DFT results

Cu2O in Pn-3m, interstitial Fe by DD-RSH-CAM (remark: this charge state isn't settled) => shortest Fe–O bond length, q = +1 1.89 Å
Ru(0001): cyclo[C(C)CHCHCHCH]* → cyclo[C(C)CCHCHCH]* + H* by harmonic transition-state theory on optB88-vdW//rev-vdW-DF2 (remark: the same calculation in rev-vdW-DF2 missed its lab check on barriers) => log10 k$_{fwd}$ (s⁻¹) at 200 °C 5.1, log10 k$_{fwd}$ (s⁻¹) at 300 °C 6.5, log10 k$_{fwd}$ (s⁻¹) at 400 °C 7.5, lg(k$_{rev}$/s⁻¹) at 300 °C, site-normalised, unit coverages 8.3
P42/nmc tetragonal Hf$_{0.5}$Zr$_{0.5}$O$_{2}$, Sc on 12.5% of cation sites, compensating O vacancies on 3.12% of O sites, cell and ions relaxed to zero stress, single Hf$_{14}$Zr$_{14}$Sc$_{4}$O$_{62}$ SQS cell by HSE06 on r2SCAN+rVV10 geometries (remark: not checked against measurements) => calculated band-gap energy (counting any defect levels) 5.72 eV
dissociation step *Al(CH$_{3}$)$_{2}$ → *Al(CH$_{3}$) + *CH$_{3}$ on the (321) facet of Mo by harmonic transition-state theory on r2SCAN+rVV10//rev-vdW-DF2 (remark: the same calculation in rev-vdW-DF2 missed its lab check on barriers) => log10 k$_{fwd}$ (s⁻¹) at 200 °C 12.4, log10 k$_{fwd}$ (s⁻¹) at 300 °C 12.5, log10 k$_{fwd}$ (s⁻¹) at 400 °C 12.6, lg(k$_{rev}$/s⁻¹) at 300 °C, site-normalised, unit coverages 6.4
atomistic model 2 of SiO$_{2}$ on the (001) surface of silicon, O atom (bonded to 2 Si at 1.60 to 1.74 Å with an angle of 120°; 2.3 Å from the defect's centre; 0.6 Å into the amorphous SiO2 from the interface) at interstitial H (charge -1; at the interface) in a stack by HSE (remark: one small model of the interface) => oxygen partial atomic charge (IAO scheme, ground state) -0.94 e
amorphous SiO$_{2}$ with 4.1 OH/nm², reaction [C2H3O2]* + CoCp2 → C5H5* + [C2H3O2]Co(C5H5) (CoCp2 = bis(cyclopentadienyl)cobalt) at a full inhibitor layer of acetic acid (bound by AcOH + OH* → C2H3O2* + H2O; 3.4 per nm²), simulation cell cross-section 1.45 nm² by r2SCAN+rVV10 (remark: not checked against measurements; one patch of a glass that a learned potential made; the slab has a lower form) => energy of the adsorbed products relative to the separated reactants 0.87 eV, ΔE, separated reactants → separated products 1.37 eV
WOCl$_{3}$* dissociation to WOCl$_{2}$* + Cl* at the (110) surface of tungsten by harmonic transition-state theory on optB88-vdW//rev-vdW-DF2 (remark: the same calculation in rev-vdW-DF2 missed its lab check on barriers; further bonds break past the saddle) => log10 k$_{fwd}$ (s⁻¹) at 200 °C 9.8, log10 k$_{fwd}$ (s⁻¹) at 300 °C 10.3, log10 k$_{fwd}$ (s⁻¹) at 400 °C 10.6, lg(k$_{rev}$/s⁻¹) at 300 °C, site-normalised, unit coverages 7.3
4H-SiC in P6$_{3}$mc, no. 186, vacancy-mediated Sb diffusion on the Si sublattice, path: the lowest for long-range travel within one plane, charge +1 by GGA-PBEsol (remark: a rival form or path lies close; not checked against measurements) => volume of migration, defined as +∂E$_{m}$/∂p 10.6 Å3
solid Sr(C14H23)2(thf) (C14H23 has SMILES CC(C)c1cc(C(C)C)c(C(C)C)[cH-]1), molecular solid, space group: C2/c, formula units per primitive cell: 2 by r2SCAN-D4//rev-vdW-DF2 (remark: the same calculation in rev-vdW-DF2 missed its lab check on differences between like compounds) => ΔE$_{sub}$ (static, no vibrations) 158.5 kJ mol⁻¹, heat of sublimation at 298 K (approximated as static energy − 2RT) 153.6 kJ mol⁻¹, D4 term of the sublimation energy excluding zero-point and thermal effects 103.6 kJ mol⁻¹
clean (100)-oriented TiN surface, reaction Ru(dmbd)(CO)3 → Ru(CO)3* + dmbd* (Ru(dmbd)(CO)3 = tricarbonyl(2,3-dimethylbutadiene)ruthenium) at a full inhibitor layer of acetic acid (bound by AcOH → C2H3O2* + ½ H2; 5.6 per nm²), simulation cell cross-section 1.78 nm² by rev-vdW-DF2//r2SCAN+rVV10 (remark: not checked against measurements; from a constrained structure, not a true saddle) => transition-state energy relative to the separated reactants 4.17 eV, shift of the transition-state energy by the inhibitor, inhibited less uninhibited surface, each at its best site 4.66 eV
amorphous Al$_{2}$O$_{3}$ with 7.2 OH/nm², reaction O-H* + MoCl5 → O-MoCl4* + HCl at a full inhibitor layer of ethanol (bound by EtOH + OH* → C2H5O* + H2O; 5.4 per nm²), less one molecule per cell,, 1.11 nm² surface unit cell, gas-phase pressure of 10 Pa by transition-state theory on r2SCAN+rVV10 (remark: not checked against measurements; from a constrained structure, not a true saddle; one patch of a glass that a learned potential made; the slab has a lower form; with estimated vibrations) => log10 of the attempt frequency for reaction from the adsorbed state in s⁻¹ at 400 °C 13.2, decadic logarithm of the rate coefficient in s⁻¹ for reaction out of the adsorbed state at 400 °C -0.2
Gd–Si co-doped polar o-phase ZrO$_{2}$ (Pca2_1) with Gd on 12.5% and Si on 6.25% of cation sites, compensated by vacancies on 3.12% of O sites, cell and ions relaxed to zero stress, single Zr$_{26}$Gd$_{4}$Si$_{2}$O$_{62}$ SQS cell by HSE (remark: not checked against measurements; the polar phase is strongly distorted) => mean high-frequency relative permittivity 4.44